First-principles data

Q: What does r2SCAN+rVV10 give for monoclinic CuGe2P3 in Cc, monoclinic?
A: The static dielectric constant ε_0 is 17.

Task: estimate the anisotropic Eliashberg theory in PBEsol result for tetragonal SrCuAl2Si in I4mm, tetragonal.
Answer: T_c obtained by solving the anisotropic Eliashberg equations 0.0 K